DFT results

| crystal | symmetry | system | method | remark | result | observed |
|---|---|---|---|---|---|---|
| Sn on S's site in free-standing monolayer 2H-MoS2 | - | - | HSE | such values missed their lab check | (-/0) acceptor level above the valence band 1.62 eV; (-/0) acceptor level below the conduction band 0.60 eV; (0/-1) charge transition level relative to the vacuum level -4.76 eV; (2-/-) double acceptor level above the valence band 2.55 eV; (2-/-) double acceptor level below the conduction band -0.32 eV; (-1/-2) charge transition level relative to the vacuum level -3.83 eV | - |
| isolated Al atom dissolved interstitially in a-C:H (H atomic fraction 36%) | - | mean over cells' lowest sites | HSE06 on r2SCAN geometries | not checked against measurements; the glass is a bond-switching model; an electronic state is unsure; charge or spin leaves the guest in some cells | (0/+) donor level above the valence band 0.92 eV | - |
| O interstitial in 10:1:1 (In:Ga:Zn) amorphous In-Ga-Zn oxide | - | at a site where it rests at charge 0 as a peroxide ion, with O bonded to In at 2.24 Å, Ga at 2.26 Å, In at 2.27 Å, and O bonded to In at 2.14 Å, In at 2.29 Å | HSE | a learned potential made the glass; not checked against measurements, and a related check on crystals missed; one site in one model | (2-/0) transition level above the valence band 1.55 eV | - |
| added Cu atom in a-SiBCN (8% H) | - | mean over cells' lowest sites | PBEsol on r2SCAN geometries | not checked against measurements; the glass is a bond-switching model; the guest binds to a flaw of the glass in some cells; an electronic state is unsure; this method may prefer other sites | (+/2+) double donor level above the valence band 0.02 eV | - |
| C_Te in free-standing monolayer 2H-WTe2 | - | - | rev-vdW-DF2 | such values missed their lab check | (-/0) acceptor level above the valence band 0.87 eV; (-/0) acceptor level below the conduction band 0.23 eV; (0/-1) charge transition level relative to the vacuum level -4.03 eV; (2-/-) double acceptor level above the valence band 1.54 eV; (2-/-) double acceptor level below the conduction band -0.44 eV; (-1/-2) charge transition level relative to the vacuum level -3.36 eV | - |
| beta-Si3N4 | P63/m | Pb on Si's site, net spin 1 μB at charge -1 and 0 μB at charge -2 | DD-r2SCAN | one charge is never the lowest (negative U); it has rearranged away from the named sites | (2-/-) double acceptor level above the valence band 3.05 eV; (2-/-) double acceptor level below the conduction band 3.90 eV | - |
| gamma-indium monoselenide | No. 160 | As_Se defect, on the 3a site with 3 In neighbours at a mean 2.65 Å | HSE | may be too deep; not checked against measurements | (-/0) acceptor level above the valence band 0.15 eV; (-/0) acceptor level below the conduction band 1.01 eV | - |
| ferroelectric lithium niobate | No. 161 | Mo_i defect | DD-RSH-CAM | a lower state may be missing; less sure for a partly filled d or f shell; a charge may not be stable; this method missed its lab check | (+/2+) double donor level above the valence band 5.09 eV; (+/2+) double donor level below the conduction band 1.20 eV; (0/+) donor level above the valence band 5.17 eV; (0/+) donor level below the conduction band 1.13 eV | - |
| substitutional defect Zn_Sn in an unsupported SnO sheet one monolayer thick | - | - | r2SCAN+rVV10 | the carrier is lower when delocalised; such values missed their lab check | (+/2+) double donor level above the valence band -1.13 eV; (+/2+) double donor level below the conduction band 4.55 eV; (+2/+1) charge transition level relative to the vacuum level -6.99 eV | - |
| wurtzite gallium nitride | No. 186 | V_N–Sc_Ga, net spin 0 μB at charge +3 and 1 μB at charge +2, in a metastable form at charge +3 | DD-r2SCAN | the pair isn't bound at some charges | (2+/3+) triple donor level above the valence band 0.35 eV; (2+/3+) triple donor level below the conduction band 3.34 eV | - |
| monoclinic HfO2 | P21/c | Al on Hf's site next to interstitial H, net spin 1 μB at charge +1 and 0 μB at charge 0 | HISS | the same atoms are lower as another defect; the host itself traps this carrier about as well; this method missed its lab check | (0/+) donor level above the valence band 0.95 eV; (0/+) donor level below the conduction band 5.62 eV | - |
| Si2ON2 | Cmc21 | Ba on Si's site | HSE | the host's gap may be too narrow | (-/0) acceptor level above the valence band 1.84 eV; (-/0) acceptor level below the conduction band 4.76 eV; (2-/-) double acceptor level above the valence band 2.89 eV; (2-/-) double acceptor level below the conduction band 3.71 eV | - |
| additional Ga atom in carbon-doped oxide (SiCOH) with one methyl per Si atom | - | mean over cells' lowest sites | PBEsol on r2SCAN geometries | not checked against measurements; the glass is a bond-switching model; inside a band | (+/2+) double donor level above the valence band -0.78 eV | - |
| w-aluminum nitride | - | Si_Al defect | HSE06 + a hydrogenic model with r2SCAN's band mass | the host's gap may be too narrow; this method missed its lab check | (0/+) donor level above the valence band 5.53 eV; (0/+) donor level below the conduction band 0.06 eV | AlN (P63mc): defect level below the conduction band = 250 meV (for Si, donor, activation energy); AlN (wurtzite, P63mc): defect level below the conduction band = 63.5 meV (for Si, donor, Al site, effective-mass-like neutral state, photoluminescence two-electron transitions) |
| monoclinic gallium oxide | - | N_i defect, net spin 1 μB at charge +2 and 2 μB at charge +1, in a metastable form at charge +2 | HISS | this method missed its lab check | (+/2+) double donor level above the valence band 1.87 eV; (+/2+) double donor level below the conduction band 3.52 eV | - |
| Zr_Hf defect in a free-standing 1T-HfS2 monolayer | - | - | rev-vdW-DF2 | such values missed their lab check | (0/2+) transition level above the valence band -0.78 eV; (0/2+) transition level below the conduction band 2.00 eV; (+2/0) charge transition level relative to the vacuum level -7.30 eV | - |